| Compound | Space group | System | Theory | Remark | Result |
|---|---|---|---|---|---|
| amorphous indium-zinc oxide (1:3 In:Zn) | - | In atom (bonded to 6 O; to 5 O without the defect; 3.90 Å from the defect) at an O vacancy (charge 0; the missing O was bonded to 1 In and 3 Zn; nearest metals Zn at 1.8 Å, Zn at 1.8 Å, Zn at 1.8 Å, In at 2.2 Å and Zn at 3.1 Å) | HSE06 on r2SCAN geometries | such values missed their lab check, which had only other elements; a learned potential made the glass; includes a lasting rearrangement of the glass | indium-115 quadrupolar coupling C_Q -240 MHz |
| Si3H8* + Cl* → SiH3SiH2SiH2* + HCl* on Si-terminated CoSi2(111) | - | - | rev-vdW-DF2 | this method missed its lab check; an adsorbed state has a lower form, perhaps behind a barrier; a lower path, on which other bonds change too, may exist; a lower minimum lies just before the saddle; DFT didn't follow the whole path | activation energy relative to the separately adsorbed reactants 0.93 eV |
| gas-phase dissociative electron attachment e⁻ + Al(CH2Ph)Cl2 → Al(CH2Ph)Cl + Cl⁻ | - | - | ωB97M-V//ωB97X-D3(BJ) | not checked against measurements | thermodynamic threshold energy at 0 K 1.55 eV |
| SiH2I adsorbed on the (10-12) facet of TaSi2 with Si as the terminating layer | - | - | rev-vdW-DF2 | - | nearest-neighbor distance from adsorbate Si to surface Si 2.32 Å; nearest surface Ta distance from adsorbate Si 2.84 Å; nearest surface Ta distance from adsorbate H 2.00 Å; longest Si-H bond length in the adsorbate 1.60 Å; Si-I bond length of the adsorbed species 2.50 Å |
| bare Ru(0001) | - | (cyclopentadienyl)tris(dimethylamido)hafnium adsorbed on a full inhibitor layer of ethanethiol (bound by EtSH → C2H5S* + ½ H2; 6.3 per nm²), less one molecule per cell,, 1.57 nm² cell | r2SCAN+rVV10 | not checked against measurements | adsorption energy of the intact molecule, negative when bound -0.78 eV |
| CH3CNHC* → CH3CNC* + H* on Rh(111) | - | - | r2SCAN+rVV10//rev-vdW-DF2 | the same calculation in rev-vdW-DF2 missed its lab check; the slab's lower magnetic state isn't used | activation barrier relative to the adsorbed reactant 1.30 eV |
| 4H-silicon carbide | - | Ta at the Si position (Ta_Si), on the 2a site with 4 C neighbours at a mean 1.88 Å | r²SCAN | - | number of unpaired electrons in the +1 charge state 0.0; number of unpaired electrons in the 0 charge state 1 |
| melt-quenched TiN thin film on CsCl-type RhAl(110) | - | layer of 44 atoms per nm², mean of 2 samples, 100 Å² surface cell | LAK + Boltzmann transport | the same calculation in r2SCAN missed its lab check on pure metals; a learned potential made the layer; so thin a layer can crystallize, which makes the result depend on the cell; a wider cell would probably scatter more | diffuse scattering fraction 1 - p (0 for specular scattering) 0.500; current-direction-averaged slope of film resistivity versus inverse thickness per surface, thick-film limit 14.65 μΩ cm nm; one surface's contribution to (ρ − ρ_0)d in a thick film with current along [001] 16.42 μΩ cm nm; one surface's contribution to (ρ − ρ_0)d in a thick film with current along [1-10] 13.12 μΩ cm nm |
| amorphous 1:2:1 indium-gallium-zinc oxide | - | Zn atom (neighbours O at 1.96, 1.99, 2.04 and 2.11 Å; nearest metal Ga at 2.96 Å; 4.58 Å from the defect) at an O vacancy (charge +1; the missing O was bonded to 1 In and 2 Ga; nearest metals Ga at 1.8 Å, Ga at 2.3 Å, In at 3.3 Å, In at 3.3 Å and Ga at 3.5 Å) | HSE06 on r2SCAN geometries | a learned potential made the glass; this form is never the stable one in HSE06 | local s spin magnetization inside the PAW sphere 0.002 electrons; p-orbital spin population in the atom's PAW sphere 0.001 electrons; d spin density integrated over the atom's PAW sphere 0.001 electrons |
| bare Cu(100) | - | ordered monolayer of the phosphonic acid C18H39O3P (R-PO(OH)2 → RPO3H* + ½ H2, R = octadecyl), 4.51 molecules per nm², 2 per cell | rev-vdW-DF2 | this kind of calculation missed its lab check | monolayer thickness (top atom of the uncoated surface to top atom of the molecules, excluding H) 21.1 Å |
| monoclinic RhNb | P2/m, #10 | r2SCAN structure, axes b < a < c | GGA-PBEsol | the lattice has imaginary phonons at 295 K in one or more functionals | average Fermi velocity 4.54 ×10⁵ m/s |
| monoclinic hafnia | P21/c, #14 | Mo at the Hf position (Mo_Hf), charge -2, spin 1, about C1 symmetry, nucleus: O with 3 Hf at 2.11 to 2.19 Å and 1 Mo at 2.36 Å, 2.36 Å from the atom with the most spin | r2SCAN on HSE06 geometries | this charge is never the stable one; in a test radical the isotropic part was over 25% off the all-electron value | a_iso(¹⁷O) -8.45 MHz; ¹⁷O axial hyperfine parameter b with A∥ = a + 2b 1.14 MHz |